Calculated properties

[r2SCAN] CsRbZnF5 (space group Pmmm): net moment = 0.00 μB/atom
[r2SCAN] Y2Rh3Ir2B4 (space group Fmmm): elastic constant (C11) = 421 GPa, elastic constant (C12) = 108 GPa, elastic constant (C13) = 114 GPa, elastic constant (C22) = 324 GPa, elastic constant (C23) = 145 GPa, elastic constant (C33) = 416 GPa
[r²SCAN+U] TlUCl4 (space group C2/c): effective density of valence states at 300 K = 6.9e+19 per cm³, distance to the next valence band of its spin = 0.07 eV, distance to the valence top of the other spin = 1.97 eV
[r²SCAN+rVV10] C15H14N2OS (space group P-1): energy above hull = 190 meV/atom, cohesive energy = 5.04 eV/atom, density = 1.39 g/cm³